Crystal  Symmetry  Method  Shear modulus G [GPa]  Elastic modulus [GPa]
Ba2O7Ta2  #63  r2SCAN  67  167
FeRh5Al6  Immm  r2SCAN  126  313
AgCrSe2  R3m  r2SCAN+rVV10  25  68
Ti4MoC4N  P63/mmc  r2SCAN  209  507
ScRhGe  P-62m  r2SCAN+rVV10  81  208
Hf4C3  R-3m  r2SCAN  95  243
B2CaLi4O6  #58  r2SCAN  38  101
AlZn2Zr2  #139  r2SCAN  54  138